We ran a collision-limit estimate on ωB97M(2)//PBE0-D3(BJ) on the gas-phase reaction InMe2F → InMeF + Me (remark: not checked against measurements) and found that its maximum possible log10 k∞ at 200 °C, k∞ in s⁻¹ is -11.2, its maximum possible log10 k∞ at 300 °C, k∞ in s⁻¹ is -6.0 and its maximum possible log10 k∞ at 400 °C, k∞ in s⁻¹ is -2.4.
We ran a collision-limit estimate on ωB97M(2)//PBE0-D3(BJ) on the gas-phase reaction SiH3(NiPr2) → SiH3 + NiPr2 (remark: not checked against measurements) and found that its maximum possible log10 k∞ at 200 °C, k∞ in s⁻¹ is -22.1, its maximum possible log10 k∞ at 300 °C, k∞ in s⁻¹ is -14.9 and its maximum possible log10 k∞ at 400 °C, k∞ in s⁻¹ is -9.9.